clean (110) surface of tungsten, surface W atom (bonded to H and 10 W, and to Si of the adsorbate; level with the adsorbate-free surface's top heavy atom; one of 3 alike) beside the adsorbed product of the step SiH3* → SiH2* + H* (earlier: SiH4 dissociates at its bond to H), areal coverage of 0.88 per square nanometer / RPBE ΔSCF on r²SCAN+rVV10 geometries (remark: its lab check passed, but had no case like this; the product may have lower forms) / EB(W 4f7/2) (EF = 0, calibrated to one experimental line) 31.17 eV / W 4f7/2 CLS relative to the substrate component -0.22 eV